Simulation summary

Formula	Symmetry	Case	Theory	Remark	Result
bare Ag(111) substrate	-	ordered monolayer of the alcohol C10H5F17O (R-OH → RO* + ½ H2, R = 1H,1H,2H,2H-perfluorodecyl), 2.32 molecules per nm², 1 per cell	rev-vdW-DF2	this kind of calculation missed its lab check	d_SAM (top uncoated-surface atom to top adsorbate atom, excl. H) 10.4 Å
H interstitial near the o-HfO2(100)/a-SiO2 interface	-	1.0 Å into the amorphous SiO2 from interface 2, bonded to 1 O at charge +1, bonded to 1 Hf + 1 Si at charge -1	HSE06	one site in one model; a metastable level; the H stays a proton, with its electrons on the stack's own atoms; this method missed its lab check; includes rebonding	vertical 0 → +1 transition level above the valence band maximum of orthorhombic HfO2 3.74 eV; lattice relaxation energy following the vertical 0 → +1 transition 1.76 eV; ΔQ between the relaxed geometries of charge states +1 and 0 6.9 amu^½ Å
ordered Mg0.125Zn0.875Se	F-43m	Co substituting for Zn, an ordered alloy, on the 4b site with 4 Se neighbours at a mean 2.47 Å	DD-RSH-CAM	-	distance between Co and its nearest neighbor Se in the 0 charge state 2.48 Å; magnitude of the Co displacement from its lattice site for defect charge 0 0.01 Å
amorphous Ga-Zn-O with Ga:Zn = 1:5	-	O atom (bonded to 1 Ga and 3 Zn at 1.85 to 2.24 Å), defect-free, quenched sample 3	r²SCAN	such values missed their lab check; a learned potential made the glass	C_Q (e²qQ/h) of ¹⁷O 3.47 MHz; quadrupole asymmetry parameter η 0.22
non-crystalline In–Ga–Zn oxide with [In]:[Ga]:[Zn] = 3:1:1	-	O atom (bonded to 2 In, 1 Ga and 1 Zn at 1.80 to 2.23 Å), defect-free, quenched sample 7	r²SCAN	such values missed their lab check; a learned potential made the glass	C_Q (e²qQ/h) of ¹⁷O -3.53 MHz; quadrupole asymmetry parameter η 0.52
ordered Hf0.5Zr0.5O2	Pc	Si-Si pair (Si_Hf–Si_Hf), polar orthorhombic phase, Hf and Zr in alternate (001) planes, charge +1, spin 1/2, about C1 symmetry	PBEsol on HSE06 geometries	a lower, rearranged state exists	total spin population on the Hf atoms 0.00 electrons; total spin population on the O atoms 1.02 electrons; total spin population on the Si atoms -0.01 electrons; total spin population on the Zr atoms -0.01 electrons
amorphous In-Ga-Zn oxide (In:Ga:Zn = 5:1:3)	-	O atom (bonded to 1 Ga and 2 Zn; 2.87 Å from the defect) at interstitial H (charge -1; as a hydroxyl; nearest metals Zn at 2.5 Å, Zn at 2.8 Å, In at 2.8 Å, In at 2.8 Å and Zn at 2.8 Å)	LAK on r²SCAN geometries	such values missed their lab check; a learned potential made the glass; it may ionize in a larger cell; metals trap two of the electrons, and in HSE06 such forms are almost never as stable as charge +1; includes a lasting rearrangement of the glass	C_Q (e²qQ/h) of ¹⁷O 4.57 MHz
vitreous MgSiO3	-	one triplet O2 molecule, at one cell's bottleneck, in a ring of 1 Mg, 4 Si and 5 O atoms, centred 1.8 Å from the nearest atom of the undisturbed glass, closest contact O to Mg 2.14 Å	rev-vdW-DF2 on r²SCAN+rVV10 geometries	not checked against measurements; a learned potential made the glass; the search can miss sites where the gas takes an electron or reacts; a lower path may be missing	Ea for permeation (highest transition state on the easiest route through the glass vs. the free gas) 2.81 eV; activation energy for diffusion, from the most stable site to the top of the easiest path through the glass 2.78 eV
Ta2O5 model cluster TaO(OH)2-OTaO(OH)2 at the first transition state of its tantalum–oxygen bond cleavage by H3PO4 in aqueous medium	-	3 further explicit waters, etchant at 1 mol/L, a path on which the metal first binds the new group; at this point: Ta-O forms	ωB97M-V/SMD//B3LYP-D4	-	Wiberg bond index (WBI) for the incipient Ta–O bond 0.07
HfSSe (S-Hf-Se from the bottom) on HfS2 bilayer sliding from AbC AcB to AbC BaC stacking	-	sites lettered from the bottom, anions in capitals, strained to a common lattice	r²SCAN+rVV10	not checked against measurements	lattice constant 3.656 Å; biaxial strain Δa/a0 of the HfS2 sheet 0.80 %; biaxial strain ε of the HfSSe layer (S-Hf-Se from the bottom) -0.83 %; absolute vacuum-level offset across a lone HfSSe layer on this lattice 0.040 V; change in the electrostatic potential offset (upper vacuum plateau minus lower) -48.9 mV; switchable 2D sheet polarization (half the size of the change in dipole per area normal to the plane) 0.216 pC/m
interfacial S-vacancy–NH complex at the a-HfO2/1L-MoS2 interface	-	1.5 Å into the monolayer MoS2 from interface 1	HSE06+D3(BJ)	one site in one model; the passivant doesn't stay bonded at the defect	total spin moment in charge state +1 1 μ_B; maximum Hirshfeld spin moment on a single atom (N), charge state +1 0.25 μ_B
Y on Al's site in a stack of amorphous Al2O3 between Mo(110) electrodes with 6.2 more O per nm²	-	8.5 Å from the electrode's outer plane at interface 2, in the amorphous Al2O3, at a site bonded to 4 O, 8.9×10¹³ per cm²	LAK	one site in one model; the defect moves or rebonds away from this site	charge state adopted at the electrode's Fermi energy 0.00 e; electron transfer to the electrode from the defect (QTAIM/Bader), number of electrons 0.06; net Bader charge of the Y atom 2.23 e
β-Si3N4	P63/m	vacancy of N next to interstitial H, on the N site with 3 Si neighbours at a mean 1.74 Å, net spin 1 μB at charge -1 and 0 μB at charge -2, in a metastable form at charge -2	DD-r²SCAN + one-dimensional multiphonon theory with HSE06 coupling	one charge is never the lowest (negative U); such values missed their lab check badly, and real capture can be far faster	direct multiphonon electron capture cross-section at 300 K, charge state -1 3.5e-21 cm²
bixbyite indium sesquioxide	-	N-H pair (N_O–H_i), net spin 1 μB at charge +1 and 0 μB at charge 0, in a metastable form at charge +1	r²SCAN	one charge is never the lowest (negative U); this method missed its lab check	E(0/+) - E_VBM 0.28 eV; E_CBM - E(0/+) 1.39 eV
nitrogen incorporated in place of oxygen in an amorphous InGaZnO4 network quenched at 270 kelvin per picosecond	-	at an O site originally bonded to Ga at 1.87 Å, Ga at 1.92 Å, In at 2.18 Å, Zn at 2.22 Å	HISS	a learned potential made the glass; not checked against measurements, and a related check on crystals missed; a single hole may be bound too weakly; one site in one model; may include the glass's own relaxation; includes a lasting rearrangement of the glass	E_CBM - E(0/+) 1.18 eV
loss of one I atom from adsorbed PtI2 to the Pt(111) surface, leaving PtI* and I*	-	-	rev-vdW-DF2	this method missed its lab check	transition-state energy relative to the adsorbed reactant 0.27 eV
TaN	P-6m2	Rh migration by the vacancy mechanism, on Ta's site, paired with a vacancy of Ta, rich limits set by the pure elements or spontaneous vacancies, ignoring other compounds	optB86b-vdW on r²SCAN geometries	the same calculation in r2SCAN missed its lab check; diffusion in real samples may be far faster	Q with thermal equilibrium vacancies (Ta-rich limit) 6.40 eV; Q with thermal equilibrium vacancies (N-rich limit) 3.73 eV
SiHCl3* → SiHCl2* + Cl* on tetragonal MoSi2(112), Si-terminated, 1.8 C6H6 nm⁻² precoverage	-	1.65 nm² cell	harmonic transition-state theory on optB88-vdW//rev-vdW-DF2	the same calculation in rev-vdW-DF2 missed its lab check on clean surfaces' barriers; a lower path may have been missed; the saddle is mainly another motion than the bond's breaking	log₁₀ of the forward rate constant kf (s⁻¹) at 200 °C 7.1; log₁₀ of the forward rate constant kf (s⁻¹) at 300 °C 8.0; log₁₀ of the forward rate constant kf (s⁻¹) at 400 °C 8.6; log₁₀ of the reaction probability per gas-surface collision at 300 °C, without blocking by the layer -1.6
reaction Ir(cyclo[CCH2CH2CHCHCH2CH2CH])(Cp)* → Ir(Cp)* + cyclo[CCH2CH2CHCHCH2CH2CH]* on Ir(111)	-	-	harmonic transition-state theory on rev-vdW-DF2	this method missed its lab check on barriers; an adsorbate's ring lies on the surface, and has nearly left its metal; no saddle was found on the path	log₁₀ of the forward rate constant kf (s⁻¹) at 200 °C 0.0; log₁₀ of the forward rate constant kf (s⁻¹) at 300 °C 2.6; log₁₀ of the forward rate constant kf (s⁻¹) at 400 °C 4.4
an O vacancy near the interface of SiO2 on the polar faces of GaN	-	6.1 Å into the amorphous SiO2 from interface 1, the Ga face, (0001), of GaN against SiO2, total charge 0, reaction: Si-Si + H2 → Si-H + H-Si	r²SCAN	one path at one site in one model; may include a change elsewhere in the stack; not checked against measurements	forward reaction barrier 1.99 eV; reverse energy barrier 3.77 eV; reaction energy -1.78 eV
gaseous NiHI	-	name: hydridoiodonickel	binary-encounter-Bethe (BEB) theory on G0W0 levels//ωB97X-D3(BJ)	not checked against measurements	peak electron-impact total ionization cross section (TICS) 9.18 Å²; E(σ_max) for electron-impact ionization 64 eV
Mg_3 on clean TiC(100)	-	lowest form found, unreacted with the surface	r²SCAN+rVV10	this method missed its lab check	cluster binding energy per atom vs. separated adatoms on the surface (positive = bound) 0.39 eV; E_(N−1) + E1 − EN (adsorbed clusters and isolated adatom) 0.64 eV; energy per atom relative to the bulk metal 0.26 eV; binding energy per atom relative to free atoms (positive = bound) 1.55 eV
aqueous hydrolysis of the silicon model compound Si(SiH3)(OH)2-SiH3 at the Si-Si bond	-	1 further explicit water, in pure water, associative path	ωB97M-V/C-PCM//B3LYP-D4	this method missed its lab check	reactant-complex free energy at 25 °C, referenced to the free reactants 11.6 kJ/mol; G_rel of the 1st TS (Si–O formation with 2-fold H transfer, 25 °C, separated reactants as reference) 111.6 kJ/mol; free energy of the adduct intermediate relative to the isolated reactants at 25 °C 102.7 kJ/mol; relative Gibbs free energy of transition state 2 at 25 °C (Si–Si bond cleavage and H transfer, separated reactants taken as zero) 115.9 kJ/mol; ΔG(separated reactants → product complex) at 25 °C -96.5 kJ/mol
polar orthorhombic (Pca21) ZrO2 with Eu on 12.5% of the cation sites and compensating vacancies on 3.12% of the O sites	-	stress-free, one quasi-random Zr28Eu4O62 cell, single domain, axis 1 the long one and 3 along the polarization as counted from fluorite	r²SCAN+rVV10	not checked against measurements; a more distorted form of the stress-free polar phase is lower; functionals disagree widely	e33 -1.09 C/m²